Simulation summary

formula & system & functional & remark & result \\
\hline
amorphous Ga-Zn oxide (Ga:Zn = 1:2) & O atom (bonded to 1 Ga and 3 Zn; 3.01 Å from the defect) at an O vacancy with one H 2.4 Å away (charge -1; as H on metal; the missing O was bonded to 1 Ga and 3 Zn; the metals nearest to the vacant site are Zn at 1.6 Å, Ga at 1.8 Å, Zn at 2.0 Å, Zn at 2.5 Å and Zn at 3.5 Å) & LAK on r²SCAN geometries & such values missed their lab check; a learned potential made the glass; metals trap two of the electrons, and in HSE06 such forms are almost never as stable as charge +1 & oxygen-17 quadrupolar coupling C_Q 1.10 MHz \\
amorphous In-Ga-Zn oxide (In:Ga:Zn = 5:1:6) & O atom (bonded to 2 In and 2 Zn; 3.27 Å from the defect) at an O vacancy holding one H (charge +1; as H on metal; the missing O was bonded to 2 In and 2 Zn; nearest metals In at 1.8 Å, In at 2.1 Å, Zn at 2.4 Å, Zn at 2.7 Å and Zn at 2.9 Å) & HSE06 on r²SCAN geometries & such values missed their lab check; a learned potential made the glass; includes a lasting rearrangement of the glass & oxygen-17 quadrupolar coupling C_Q -1.96 MHz \\
gallium zinc oxide (amorphous, 1 Ga per 1 Zn) & O atom (bonded to 2 Ga and 1 Zn; 3.25 Å from the defect) at an O vacancy holding two H (charge 0; as two H on metals; the missing O was bonded to 2 Ga and 1 Zn; nearest metals Ga at 1.8 Å, Ga at 2.1 Å, Zn at 2.1 Å, Ga at 3.5 Å and Zn at 3.7 Å) & DFT-r2SCAN & such values missed their lab check; a learned potential made the glass & oxygen-17 quadrupolar coupling C_Q 5.00 MHz; EFG asymmetry parameter η 0.25 \\
amorphous In-Ga-Zn-O (In:Ga:Zn = 10:1:1) & O atom (bonded to 3 In and 1 Ga at 1.87 to 2.44 Å), pristine structure from quench run 7 & HSE06 on r²SCAN geometries & such values missed their lab check; a learned potential made the glass & oxygen-17 quadrupolar coupling C_Q 3.58 MHz \\
gallium zinc oxide (amorphous, 2 Ga per 1 Zn) & O atom (bonded to 2 Ga and 2 Zn; 2.21 Å from the defect) at an O vacancy (charge +2; the missing O was bonded to 2 Ga and 2 Zn; nearest metals Ga at 2.1 Å, Ga at 2.3 Å, Zn at 2.4 Å, Zn at 2.7 Å and Ga at 3.6 Å) & LAK on r²SCAN geometries & such values missed their lab check; a learned potential made the glass & oxygen-17 quadrupolar coupling C_Q -3.34 MHz \\
amorphous In-Ga oxide (In:Ga = 1:5) & O atom (bonded to 1 In and 2 Ga; 2.97 Å from the defect) at an O vacancy (charge +2; the missing O was bonded to 1 In and 2 Ga; nearest metals Ga at 2.1 Å, Ga at 2.4 Å, In at 2.5 Å, Ga at 3.6 Å and Ga at 3.6 Å) & LAK on r²SCAN geometries & such values missed their lab check; a learned potential made the glass; includes a lasting rearrangement of the glass; the sign means little, as η is near 1 & oxygen-17 quadrupolar coupling C_Q 5.39 MHz \\
amorphous In-Ga-Zn-O (In:Ga:Zn = 1:3:2) & O atom (bonded to 1 In, 1 Ga and 1 Zn at 1.82 to 2.08 Å), pristine structure from quench run 8 & DFT-r2SCAN & such values missed their lab check; a learned potential made the glass & oxygen-17 quadrupolar coupling C_Q 4.36 MHz; EFG asymmetry parameter η 0.29 \\
amorphous InGaZnO4 & O atom (bonded to 1 In, 2 Ga and 1 Zn; 2.75 Å from the defect) at an O vacancy with one H 2.6 Å away (charge -1; as H on metal; the missing O was bonded to 1 In, 1 Ga and 1 Zn; the metals nearest to the vacant site are In at 1.5 Å, Ga at 1.6 Å, Ga at 2.6 Å, Ga at 3.5 Å and Ga at 3.6 Å) & HSE06 on r²SCAN geometries & such values missed their lab check; a learned potential made the glass; the structure isn't a minimum in HSE06; metals trap two of the electrons, and in HSE06 such forms are almost never as stable as charge +1 & oxygen-17 quadrupolar coupling C_Q 2.76 MHz \\
amorphous In-Ga-Zn oxide (In:Ga:Zn = 2:1:1) & O atom (bonded to 4 In; 2.38 Å from the defect) at an O vacancy holding one H (charge +1; as H on metal; the missing O was bonded to 3 In; nearest metals In at 1.9 Å, In at 2.1 Å, In at 2.3 Å, In at 3.1 Å and Ga at 3.3 Å) & DFT-r2SCAN & such values missed their lab check; a learned potential made the glass & oxygen-17 quadrupolar coupling C_Q -1.48 MHz; EFG asymmetry parameter η 0.67 \\
amorphous In-Ga-Zn oxide (In:Ga:Zn = 2:1:3) & O atom (bonded to 1 In, 1 Ga and 1 Zn; 3.84 Å from the defect) at an O vacancy holding two H (charge +2; as one H on metal and a hydroxyl; the missing O was bonded to 2 In and 2 Zn; nearest metals In at 2.1 Å, In at 2.2 Å, Zn at 2.6 Å, Zn at 3.1 Å and Zn at 3.2 Å) & LAK on r²SCAN geometries & such values missed their lab check; a learned potential made the glass & oxygen-17 quadrupolar coupling C_Q 4.52 MHz \\
indium gallium oxide (amorphous, 1 In per 2 Ga) & O atom (bonded to 2 In and 1 Ga; 3.80 Å from the defect) at interstitial H (charge +1; as a hydroxyl; nearest metals In at 2.5 Å, In at 2.5 Å, In at 2.7 Å, Ga at 2.7 Å and Ga at 2.7 Å) & LAK on r²SCAN geometries & such values missed their lab check; a learned potential made the glass & oxygen-17 quadrupolar coupling C_Q 4.78 MHz \\
amorphous In-Ga-Zn oxide (In:Ga:Zn = 3:2:1) & O atom (bonded to 2 In and 1 Ga; 3.86 Å from the defect) at an O vacancy (charge +2; the missing O was bonded to 4 In; nearest metals In at 2.2 Å, In at 2.4 Å, In at 2.5 Å, In at 2.5 Å and In at 3.0 Å) & HSE06 on r²SCAN geometries & such values missed their lab check; a learned potential made the glass & oxygen-17 quadrupolar coupling C_Q 5.14 MHz \\
amorphous In-Zn oxide (In:Zn = 2:1) & O atom (bonded to 3 In and 1 Zn; 2.82 Å from the defect) at interstitial H (charge -1; as a hydroxyl; nearest metals Zn at 2.1 Å, Zn at 2.4 Å, In at 2.7 Å, In at 2.8 Å and In at 2.9 Å) & HSE06 on r²SCAN geometries & such values missed their lab check; a learned potential made the glass; it may ionize in a larger cell; metals trap two of the electrons, and in HSE06 such forms are almost never as stable as charge +1 & oxygen-17 quadrupolar coupling C_Q -2.25 MHz \\
amorphous Ga$_2$O$_3$ (a-Ga$_2$O$_3$) & O atom (bonded to 3 Ga; 2.84 Å from the defect) at an O vacancy holding two H (charge +2; as one H on metal and a hydroxyl; the missing O was bonded to 3 Ga; nearest metals Ga at 1.7 Å, Ga at 2.1 Å, Ga at 2.9 Å, Ga at 3.3 Å and Ga at 3.4 Å) & LAK on r²SCAN geometries & such values missed their lab check; a learned potential made the glass & oxygen-17 quadrupolar coupling C_Q 6.23 MHz \\
indium zinc oxide (amorphous, 1 In per 2 Zn) & O atom (bonded to 2 In and 2 Zn; 3.05 Å from the defect) at an O vacancy holding one H (charge -1; as H on metal; the missing O was bonded to 2 In and 2 Zn; nearest metals In at 1.9 Å, Zn at 2.1 Å, Zn at 2.1 Å, In at 2.2 Å and Zn at 3.5 Å) & DFT-r2SCAN & such values missed their lab check; a learned potential made the glass; it may ionize in a larger cell; metals trap two of the electrons, and in HSE06 such forms are almost never as stable as charge +1 & oxygen-17 quadrupolar coupling C_Q -2.03 MHz; EFG asymmetry parameter η 0.67 \\
amorphous In-Ga-Zn oxide (In:Ga:Zn = 1:3:6) & O atom (bonded to 1 In and 3 Zn; 3.10 Å from the defect) at an O vacancy holding two H (charge +2; as one H on metal and a hydroxyl; the missing O was bonded to 4 Zn; nearest metals Zn at 1.8 Å, Zn at 2.1 Å, Zn at 2.7 Å, Zn at 2.9 Å and Ga at 3.5 Å) & HSE06 on r²SCAN geometries & such values missed their lab check; a learned potential made the glass & oxygen-17 quadrupolar coupling C_Q -1.83 MHz \\